Simulation summary

When orthorhombic F₁₁SrTa₂ (Ibam, orthorhombic) is calculated with r2SCAN, the DOS at the Fermi level is 0.064 per eV per atom.
We ran r2SCAN on tetragonal AlTaY (P4/nmm, tetragonal) and found that its DOS at the Fermi level is 0.49 per eV per atom.
When monoclinic CoDy₂Ge₂ (C2/m, monoclinic) is calculated with r2SCAN, the DOS at the Fermi level is 0.47 per eV per atom.
We ran r2SCAN on tetragonal Nb₃PtRh₂ (P4/mmm, tetragonal) and found that its DOS at the Fermi level is 0.79 per eV per atom.